monoclinic FeYSi2(10-1) surface (No. 11), top layer Si, then Si and Fe by r2SCAN meta-GGA -> γ_surf 1.94 J m-2